{"formula": "IrYZn4", "sg": "F-43m", "case": "neutral Zn vacancy, relative to the pure elements, supercell of 24 atoms", "xc": "r2SCAN", "formation energy [eV]": 1.55}